Computed values

r2SCAN gives an O atom (bonded to 2 In and 2 Ga; 3.79 Å from the defect) at an O vacancy (charge +2; the missing O was bonded to 3 In; nearest metals In at 2.3 Å, In at 2.5 Å, In at 2.7 Å, In at 3.2 Å and Ga at 3.5 Å) in amorphous InGaZnO4 generated with a cooling rate of 270 K/ps (remark: not checked against measurements; a learned potential made the glass; without the cell's charged background, about 0.2 eV higher per unit of positive charge; with the core hole its sign may differ) an initial-state contribution to the O 1s binding energy shift from the average over O atoms in the defect-free film of 0.01 eV and an O 1s binding energy shift without final-state effects, relative to the same atom in the absence of the defect of -0.54 eV.